| Compound | System | Functional | Remark | C_Q(¹¹⁵In) [MHz] |
|---|---|---|---|---|
| a-In-Ga-O (cation ratio In:Ga = 3:1) | In atom (bonded to 5 O; to 6 O without the defect; 2.56 Å from the defect) at an O vacancy (charge +2; the missing O was bonded to 3 In and 1 Ga; nearest metals In at 1.9 Å, In at 2.2 Å, Ga at 2.4 Å, In at 2.6 Å and In at 3.3 Å) | LAK on r2SCAN geometries | such values missed their lab check, which had only other elements; a learned potential made the glass; the sign means little, as η is near 1 | 166 |